Simulation summary

Y6Ge2SbSe3 [P-1, No. 2], S on the Se site (SSe) (site 2 of 2), substitution level 1/12 by r2SCAN meta-GGA -> substitution energy -0.19 eV
Bi2Sn3As6 [Cm, No. 8], Al on the Sn site (AlSn) (site 1 of 3), substitution level 1/9 by r2SCAN meta-GGA (remark: doubtful: it includes the strain energy of another functional's geometry) -> substitution energy -0.25 eV
Ba3Zr2PbO9 [P-3m1, No. 164], Ta on the Zr site (TaZr), substitution level 1/6 by r2SCAN meta-GGA -> substitution energy 1.76 eV
1T-ZrTe2 [P-3m1, No. 164], Pd on the Zr site (PdZr), substitution level 1/9 by r2SCAN+rVV10 -> substitution energy 3.14 eV
monoclinic ZnAs2, Mn on the Zn site (MnZn) (site 1 of 2), substitution level 1/8 by HSE06 hybrid DFT (remark: doubtful: it includes the strain energy of another functional's geometry) -> substitution energy 0.15 eV
ScCoBN [P4/nmm, No. 129], In on the Sc site (InSc), substitution level 1/8 by MACE-MPA-0 (machine-learned potential) -> substitution energy 4.73 eV
V3CrMn [C2/c, No. 15], Cu on the Mn site (Cu(Mn)), substitution level 1/6 by PET-OMat-S (machine-learned potential) -> substitution energy 1.39 eV
SrPt3P [C2/m, No. 12], La on the Sr site (LaSr), substitution level 1/6 by MS-B86bl (remark: doubtful: it includes the strain energy of another functional's geometry) -> substitution energy -1.46 eV
Sc2GaAl3N6 [P4mm, No. 99], Co on the Al site (CoAl) (site 3 of 3), substitution level 1/12 by GGA-PBEsol -> substitution energy 3.25 eV
monoclinic YNbO4, Rh on the Nb site (RhNb), substitution level 1/4 by HSE06 hybrid DFT (remark: doubtful: it includes the strain energy of another functional's geometry) -> substitution energy 9.40 eV
1T-TiSe2, As on the Ti site (AsTi), substitution level 1/9 by r2SCAN+rVV10 -> substitution energy 4.03 eV
Ca8BiSb5 [I-4, No. 82], Sn on the Sb site (SnSb) (site 1 of 2), substitution level 1/10 by GGA-PBEsol -> substitution energy 1.14 eV